Calculated properties

Crystal	Symmetry	Functional	Remark	Electron effective mass [electron masses]
Li₄Be₄AsP₃	Imm2	PBEsol	-	0.26
AgIO₃	R3m	r²SCAN+D4	-	0.56
Cu₃InRh₂O₆	C2/m	LDA	-	0.69
SnZrPb₂O₇	C2	mTASK	-	1.13
Cs₂SrOsO₆	Fm3̄m	r2SCAN	-	0.87
LiMgBi	R-3m	PBEsol	-	0.05
Li₈SF₆	R3̄	PBEsol	-	0.67
K₂NaAg₃Sb₂	R3̄m	PBEsol	-	0.31
NaAlS2	R3m	M11-L	-	0.50
Cs3KRb2Au3Cl3	Cm	SCAN+rVV10	-	0.45
Ca₂OsO₆	P3̄	HSE06	-	1.02
LiCuIn2Te3Se	Cm	r2SCAN	doubtful	0.11
K₂TeS₃	Cc	PBEsol	doubtful	0.94
MgScIrSn	F4̄3m	PBEsol	-	0.29
LiCa₂AgF₆	R3	r2SCAN	-	0.66
CdZn₅S₄Te₂	P3m1	SCAN	-	0.15
SrCaAgAs	F4̄3m	HLE17	doubtful: the gap is so narrow that the bands may be inverted	0.20
Cs₂Cd₂OSe₂	C2/m	LDA	-	0.20
Cd₅S₄Te	R3m	r2SCAN	doubtful: the gap is so narrow that the bands may be inverted	0.11
Be2HF3	C2	LAK	-	2.62
FrAu₃S₂	P3̄m1	LDA+SOC	doubtful	0.28
Sc₂OS₂	Cmc2₁	rVV10	-	0.87
Fr₄ZnP₂	R3̄m	PBEsol	-	0.21
Tl₂TaSI₅	I4mm	optB88-vdW	-	0.75
Sr₃Bi₂O₄Te₂	R3̄m	rVV10	-	0.48
Al₂S₂Se	I4₁md	r²SCAN+D4	-	0.38
HfTi₃Ru₂Pt₂Sb₄	C2	PBEsol	doubtful	0.69
Cs₃TeO₄H	P4̄3m	mBEEF	-	1.13
Ca₂Au₂SeTeF₂	P4mm	HISS	-	0.28
Al3PAsSb	P3m1	HSE06	-	0.33
CsSbS2	R3m	mTASK	-	0.30
Sc2YAl2N5	R-3m	PBEsol	-	0.30